Simulation summary

| formula | case | functional | remark | initial-state O 1s binding-energy shift (relative to its element's mean in the defect-free film) [eV] | initial-state O 1s binding-energy shift (relative to the same atom without the defect) [eV] |
|---|---|---|---|---|---|
| low-density a-InGaZnO₄ (ρ = 5.24 g/cm³) | O atom (bonded to 2 Ga and 1 Zn; 3.86 Å from the defect) at an O vacancy holding one H (charge +1; as H on metal; the missing O was bonded to 1 In, 1 Ga and 1 Zn; nearest metals Zn at 1.9 Å, In at 2.2 Å, Zn at 2.7 Å, Ga at 2.9 Å and In at 3.2 Å) | DFT-r2SCAN | not checked against measurements; a learned potential made the glass; without the cell's charged background, about 0.2 eV higher per unit of positive charge; with the core hole its sign may differ | 0.42 | 0.00 |